orthorhombic ZrP2S7 (Fddd)
functional: r2SCAN+rVV10
mass per unit volume: 2.62 g/cm³
energy above the convex hull of competing phases: -16 meV per atom
cohesive energy Ec: 4.20 eV atom⁻¹